Computed values

* Li9NS3 [Pm-3m], neutral N-on-S antisite, 52-atom cell, from the pure elements: r²SCAN+D4 formation energy 4.98 eV
* SrSnF6 [No. 149], neutral lithium in an interstitial position (Li_i), 24-atom cell, from the pure elements: vdW-DF2 formation energy -3.21 eV
* ordered Hf0.5Ti0.5SeTe [No. 156], phosphorus on the tellurium site (P_Te) (site 2 of 4), 1 in 12: r²SCAN+D3(BJ)-ATM substitutional energy 0.96 eV
* PuRh3 [Pm-3m], Sn substituting for Rh, 1 in 24: r2SCAN mean density of states in a window of roughly ±0.4 eV centred on E_F 1.048 states/eV per atom, degree of spin polarisation around E_F 28.98 %, total spin moment per cell 29.21 μ_B, largest local spin magnetic moment μ_spin 4.060 μ_B
* BiSb3Se4Te2 [No. 1]: HSE06+D3(BJ) calculated widest band gap in the vicinity of the Fermi level 0.645 eV, calculated ε(lowest unoccupied) − ε(highest occupied) 0.645 eV
* CaAu2GaAl [I-4m2], (100) surface, 8.3 Å film: r²SCAN+SOC mean density of states in a window of roughly ±0.2 eV centred on E_F 0.549 states/eV per atom
* SrCaLaFe3O9 [No. 156]: vdW-DF-C09 (remark: doubtful: it includes the strain energy of another functional's geometry) enthalpy of mixing ΔH_mix from the P-3m1 end members Sr2LaFe3O9 and Ca2LaFe3O9 0.990 meV atom⁻¹
* (11-20) ScAgSn surface [No. 187], 9.3 Å film: WC mean density of states in a window of roughly ±0.2 eV centred on E_F 0.826 states/eV per atom
* (110) Cd2OS surface [No. 36], 7.0 Å film: MS-B86bl (remark: doubtful: the cells may differ in a second way, such as a distortion that only some of them made, so their differences needn't come from the stated change) calculated energy gap 1.52 eV
* (001) AuCu3Al2 surface [No. 141], 23.0 Å film: PBEsol workfunction 4.64 eV
* Ca8AuBi5 [No. 82], neutral interstitial bismuth (Bi_i), 28-atom cell: LDA calculated widest band gap in the vicinity of the Fermi level 0.349 eV, calculated ε(lowest unoccupied) − ε(highest occupied) 0.000 eV
* TiAgIn, (11-20) slab, about 9 Å thick, with Au for the outermost Ag: HSE12s workfunction 4.62 eV
* Mn2Fe3Co2 [No. 12]: PBEsol (remark: without LO-TO splitting) highest Γ-point phonon frequency 317 cm^-1
* ZnGePAs [No. 24]: PBEsol B_0 76 GPa
* K2PbSn2Se4 [C2/m]: PBEsol (remark: doubtful) electron effective mass 0.26 m_e
* (11-20) BaRhTeO6 surface [No. 149], 5.2 Å film: r2SCAN CBM depth below vacuum 5.14 eV